Computed values

When ScGaAl₂N₄ in Cm is calculated with LDA, the hole mass (harmonic mean over directions) is 2.207 m_e.
When SnPbSSe in P3m1 is calculated with LDA, the hole mass (harmonic mean over directions) is 0.196 m_e.
We ran r2SCAN on α-quartz SiO₂ in P3₂21 (+1.2% (0001) biaxial strain) (remark: doubtful) and found that its hole mass (harmonic mean over directions) is 3.258 m_e.
We ran PBEsol on HfSn₃O₈ in P2/m and found that its hole mass (harmonic mean over directions) is 1.514 m_e.
We ran PBE on BiSbS₃ in C2 (+1.2% (100) biaxial strain) and found that its hole mass (harmonic mean over directions) is 1.104 m_e, its energy relative to the unstrained cell is 0.726 meV/atom and its mean in-plane stress, positive in tension is 0.436 GPa.
We ran PBE on Ga₃Sc₂AlPN₅ in P3 and found that its hole mass (harmonic mean over directions) is 0.600 m_e.
We ran PBE on HfWO₅ in Pmn2₁ (remark: doubtful) and found that its hole mass (harmonic mean over directions) is 4.082 m_e.
When cubic perovskite AlBiO3 in Pm-3m (at 10 GPa) is calculated with r2SCAN+SOC (remark: doubtful), the hole mass (harmonic mean over directions) is 1.172 m_e.
We ran PBE on ordered AlAs₀.₆Sb₀.₄ in Imm2 (keeping the Ga₅As₃Sb₂ lattice) and found that its hole mass (harmonic mean over directions) is 0.314 m_e.
We ran PBEsol on RbSbF6 in R-3 (-2.4% biaxial strain in the (10-10) plane) (remark: doubtful) and found that its hole mass (harmonic mean over directions) is 8.890 m_e.
We ran PBEsol on Sr₂ZrSnO₆ in P4/mmm (remark: doubtful) and found that its hole mass (harmonic mean over directions) is 1.325 m_e.
When HfGeSi₄N₈ in R3m is calculated with GFN1-xTB (tight binding), the hole mass (harmonic mean over directions) is 1.052 m_e.